compound, case, functional, remark, "log10 of the net rate per site in s⁻¹, ignoring competing reactions (150 °C)", "log10 of the net rate per site in s⁻¹, ignoring competing reactions (250 °C)", "log10 of the net rate per site in s⁻¹, ignoring competing reactions (350 °C)", "log10 of the net rate per site in s⁻¹, ignoring competing reactions (450 °C)"
"methylated amorphous SiO2 (a model of SiOCH), with 2.8 Si-CH3 and 1.4 OH per nm²", "reaction O-H* + Ru(EtCp)(dmpd) → O-Ru(EtCp)* + Hdmpd (Ru(EtCp)(dmpd) = (2,4-dimethylpentadienyl)(ethylcyclopentadienyl)ruthenium), 1.45 nm² cell, gas at 10 Pa", transition-state theory on ωB97M-V//r²SCAN+rVV10, "r2SCAN+rVV10 missed its lab check on sticking probabilities; one patch of a glass that a learned potential made; the product can fall back, so it assumes a further step that takes 1 s; the saddle may be that of another motion; the slab may have a lower form", -8.0, -6.1, -5.2, -4.6